Within DFT (PBEsol), Ga2Sc2BN5 (space group Imm2) is found to have a hole mass (harmonic mean over directions) of 1.048 m_e.
SrCu2SiS4 (space group #121) was studied in r2SCAN meta-GGA, where its hole mass (harmonic mean over directions) equals 0.749 m_e.
Within r2SCAN meta-GGA, ZrTi3N4O2 (space group #8) is found to have a hole mass (harmonic mean over directions) of 0.364 m_e and a highest zone-centre vibration of the computed cell of 709.6 cm⁻¹.
Within DFT (PBEsol), Rb2AuCuTe2 (space group C2/m) is found to have a hole mass (harmonic mean over directions) of 0.325 m_e, a shear modulus (Hill average) of 4.12 GPa, a Young's modulus (Hill average) of 11.23 GPa, a Poisson's ratio (Hill average) of 0.362 and a longitudinal speed of sound in a polycrystal of 1.948 km/s.
Mg3ZnO2S2 (space group #25) was studied in HISS (remark: doubtful), where its hole mass (harmonic mean over directions) equals 0.543 m_e.
Within DFT (PBEsol), NaAlSbH (space group P63mc) is found to have a hole mass (harmonic mean over directions) of 0.264 m_e, a shear modulus (Hill average) of 18.72 GPa, a Young's modulus (Hill average) of 46.16 GPa, an elastic constant C11 of 75.40 GPa and an elastic constant C12 of 24.37 GPa.
BaCaAg2P2 (space group P-3m1) was studied in HLE17, where its hole mass (harmonic mean over directions) equals 0.151 m_e.
Within DFT-LDA, CdZn4S5 (cadmium zinc sulfide) (space group #160) is found to have a hole mass (harmonic mean over directions) of 0.456 m_e.
Na2CdZnP2 (space group P-6m2) was studied in TASK (remark: doubtful), where its hole mass (harmonic mean over directions) equals 0.220 m_e.
Within r2SCAN meta-GGA, PbSi7C8 (space group #160) is found to have a hole mass (harmonic mean over directions) of 0.631 m_e.
Within DFT (PBEsol), CuGaCl4 (copper gallium chloride) (space group #82) (remark: doubtful: two programs disagree under PBEsol) is found to have a hole mass (harmonic mean over directions) of 4.224 m_e and a Poisson's ratio (Hill average) of 0.172.
Within SOGGA11, Sc3AuO6 (scandium gold oxide) (space group #2) is found to have a hole mass (harmonic mean over directions) of 1.850 m_e.
Within r²SCAN+D3(BJ), ScBiSe2Cl2 (space group #8) is found to have a hole mass (harmonic mean over directions) of 3.117 m_e, a highest zone-centre vibration of the computed cell of 302.0 cm⁻¹ and an energy of mixing from BiSeCl and ScSeCl in the P63mc structure of -25.16 meV/atom.
Within r2SCAN meta-GGA, Pb4ZnS5 (lead zinc sulfide) (space group #119) is found to have a hole mass (harmonic mean over directions) of 0.687 m_e.
Ba3Sc4O9 (space group R-3) was studied in r2SCAN meta-GGA, where its hole mass (harmonic mean over directions) equals 1.248 m_e.
Al3NP2 (space group Imm2) was studied in HLE17, where its hole mass (harmonic mean over directions) equals 0.594 m_e.
Within r²SCAN+D4, CdAl4P4S (space group R3m) is found to have a hole mass (harmonic mean over directions) of 0.441 m_e.
Within r2SCAN meta-GGA, Na5AuO2Te (space group #123) is found to have a hole mass (harmonic mean over directions) of 0.879 m_e.
Within DFT (PBEsol), CsAgOsO4 (cesium silver osmium oxide) (space group #82) is found to have a hole mass (harmonic mean over directions) of 2.786 m_e, a shear modulus (Hill average) of 5.02 GPa, a Young's modulus (Hill average) of 13.82 GPa, an elastic constant C11 of 31.75 GPa and an elastic constant C12 of 8.67 GPa.
Ti4Ni4In2BiSb (space group #82) was studied in WC, where its hole mass (harmonic mean over directions) equals 0.976 m_e.
CdLa2SiO6 (space group #148) was studied in AM05 (remark: doubtful), where its hole mass (harmonic mean over directions) equals 1.994 m_e.
Within r²SCAN+D4, Li2AlInSeS3 (space group P1) (remark: doubtful) is found to have a hole mass (harmonic mean over directions) of 0.774 m_e.
Within HLE16, RbLi2InBr6 (rubidium lithium indium bromide) (space group #148) (remark: doubtful) is found to have a hole mass (harmonic mean over directions) of 2.185 m_e.
Within rSCAN, SnHgS2 (space group P-3m1) is found to have a hole mass (harmonic mean over directions) of 0.521 m_e.
Within TASK, K2AuCuTe2 (potassium gold copper telluride) (space group #12) is found to have a hole mass (harmonic mean over directions) of 0.439 m_e.
FrCs2ScF6 (space group I4/m) was studied in EV93, where its hole mass (harmonic mean over directions) equals 5.646 m_e.
ScIn2N3 (scandium indium nitride) (space group #44) was studied in vdW-DF-C09, where its hole mass (harmonic mean over directions) equals 1.076 m_e.
Within DFT-LDA, YAuO2 (yttrium gold oxide) (space group #166) is found to have a hole mass (harmonic mean over directions) of 0.485 m_e, a shear modulus (Hill average) of 29.04 GPa, a Young's modulus (Hill average) of 81.39 GPa, an elastic constant C11 of 189.8 GPa and an elastic constant C12 of 75.98 GPa.
TlHCl2 (space group #166) was studied in r2SCAN meta-GGA, where its hole mass (harmonic mean over directions) equals 2.699 m_e.
Ag3AlGa2O6 (space group C2/m) was studied in vdW-DF2 (remark: doubtful), where its hole mass (harmonic mean over directions) equals 1.291 m_e.
Within SOGGA, Cs3NaS (cesium sodium sulfide) (space group #221) (remark: doubtful: the gap is so narrow that the bands may be inverted) is found to have a hole mass (harmonic mean over directions) of 0.856 m_e.
InGa3S2Se4 (space group #1) was studied in r2SCAN meta-GGA (remark: doubtful), where its hole mass (harmonic mean over directions) equals 1.204 m_e.